DFT results

r2SCAN gives TiMnFe (space group Imma) an E_f of -0.15 eV atom⁻¹.